DFT results

Within PBEsol, a thin (100)-oriented layer of Cu1 Pd2 Zr1 (film thickness ca. 8 Å, Miller indices {110} in the underlying tetragonal lattice, Ni substitution at the outermost Cu positions) is found to have a work function of 4.3 eV.
a (0001)-oriented Pd surface (R-3m) (20.4-Å-thick slab) was studied in HSE06, where its work function equals 5.3 eV. As measured, Pd (fcc (A1), Fm-3m) has a work function of 4.99 eV.